Calculations on MgCuZnCdSe4 (I-4) with DFT-PBEsol yield a formation enthalpy of -0.57 eV/atom. With DFT-PBEsol, we obtain for Sr2ScNbO6 (R-3) a formation enthalpy of -3.22 eV/atom. Calculations on Cu2In (Fd-3m) with r2SCAN+rVV10 yield a formation enthalpy of -0.05 eV/atom. As measured, Cu2In (η, P63/mmc) has a formation enthalpy of -0.0829 eV/atom. With r2SCAN+D3(BJ), we obtain for MgLuPdAg (F-43m) a formation enthalpy of -0.54 eV/atom. With DFT (r2SCAN), we obtain for yttrium dialuminide (YAl2) (P6/mmm) a formation enthalpy of -0.56 eV/atom. Experimentally, YAl2 (Fd-3m) has a formation enthalpy of -151 kJ/mol (298 K). With vdW-DF3-opt2, we obtain for Au2SiSe3 (Cmc2_1) (remark: doubtful: it relaxed to a cell whose proportions differ from the given one's by over 8%) a formation enthalpy of -0.13 eV/atom. With DFT-PBEsol, we obtain for TiRh2Ga (P4/mmm) a formation enthalpy of -0.77 eV/atom. With SevenNet-l3i5 (machine-learned potential), we obtain for CdSb2PbO6 (R3) a formation enthalpy of -1.09 eV/atom.